Crystal	Space group	Functional	Unscreened plasma energy of the conduction electrons [eV]	Lowest of the three principal unscreened plasma energies [eV]	Lowest plasmon energy [eV]	Plasmonic quality factor −ε1/ε2 at 633 nm	Opaque-surface solar absorptance α_sol [%]	T_lum (film thickness 10 nm) [%]
CuRhZr2	No. 38	r²SCAN	3.39	3.13	15.02	0.07	41	26